{"formula": "5-atom Nb cluster on β-Si₃N₄(101̄0) with 4.5 NH₂ and 4.5 NH per nm²", "case": "unreacted adsorbed state", "xc": "rev-vdW-DF2", "remark": "the same calculation in r2SCAN+rVV10 missed its lab check; rests on an intact structure that is metastable against reacting with the surface; the flat form isn't level", "relative energy of the upright or heaped isomer with respect to the flat-lying isomer [eV]": -1.48}
{"formula": "Ni4 adsorbed on single-layer 1T-PtSe₂", "case": "unreacted adsorbed state", "xc": "rev-vdW-DF2", "remark": "the same calculation in r2SCAN+rVV10 missed its lab check; rests on an intact structure that is metastable against reacting with the surface", "relative energy of the upright or heaped isomer with respect to the flat-lying isomer [eV]": -0.03}
{"formula": "4-atom cobalt cluster on the bare (110) surface of rutile TiO₂", "case": "unreacted adsorbed state", "xc": "r²SCAN+rVV10", "remark": "this method missed its lab check; depends on the slab's thickness", "relative energy of the upright or heaped isomer with respect to the flat-lying isomer [eV]": 0.35}
{"formula": "In_5 cluster on the hydroxylated (1̄11) surface of monoclinic HfO₂ with 2.3 nm⁻² terminal OH and 2.3 nm⁻² bridging OH", "case": "unreacted adsorbed state", "xc": "r²SCAN+rVV10", "remark": "this method missed its lab check; the flat form isn't level", "relative energy of the upright or heaped isomer with respect to the flat-lying isomer [eV]": -0.29}